When Rb₂LiPuBr₆ in P2₁/c is calculated with r2SCAN+rVV10, the energy offset ΔE to the next same-spin valence band is 0.00 eV and the separation of the valence-band edges of the two spin channels is 1.75 eV. We ran r2SCAN on Rh₄Sn₃Bi in Pm and found that its DOS at E_F with SOC is 0.44 per eV per atom.